DFT results

compound  space group  case  functional  calculated minimum direct band gap [eV]
rhombohedral TlGeCl3  R3c  -  HSE06  4.33
orthorhombic LiTiON  Pbcm  spin-paired calculation  r²SCAN  0.32
Sr(SCN)2  C2/m  -  HSE06  4.41
CaLu2Te2Br4  C2/m  -  HSE06  2.72